Calculated properties

Within HSE06 (partly with r2SCAN force constants) + T-matrix and Boltzmann transport, a lithium interstitial (Li_i) in cubic C (Fd-3m) (charge-neutral, 1 unpaired spin) (remark: the same calculation in r2SCAN missed its lab check; leaves out scattering by the defect's spin or reorientation; from a small supercell, whose images affect the defect strongly) is found to have a k_L (300 K, defect conc. 1e17 cm⁻³) of 2610 W/m·K, a k_L (300 K, defect conc. 1e18 cm⁻³) of 2540 W/m·K, a phonon thermal conductivity at 300 K and a defect density of 1 × 10¹⁹ cm⁻³ of 2100 W/m·K, a 300 K lattice thermal conductivity at a defect density of 1E20 cm-3 of 1140 W/m·K and a κ_L at 300 K with 1 × 10²¹ defects/cm³ of 518 W/m·K.
An O atom (bonded to 2 In, 1 Ga and 1 Zn; to 1 In, 1 Ga and 2 Zn without the defect; 2.23 Å from the defect) at an O vacancy with one H 3.2 Å away (charge -1; as H on metal; the missing O was bonded to 1 In, 1 Ga and 2 Zn; the metals nearest to the vacant site are Ga at 1.5 Å, In at 1.9 Å, Zn at 2.2 Å, In at 3.0 Å and In at 3.6 Å) in amorphous In-Ga-Zn-O (In:Ga:Zn = 2:1:2) was studied in r2SCAN (remark: not checked against measurements; a learned potential made the glass; metals trap two of the electrons, and in HSE06 such forms are almost never as stable as charge +1; without the cell's charged background, about 0.2 eV higher per unit of positive charge; with the core hole its sign may differ), where its initial-state O 1s binding energy relative to the average for oxygen in the defect-free film equals -0.09 eV and its O 1s BE shift (initial state only, same atom, defective minus pristine) equals -0.28 eV.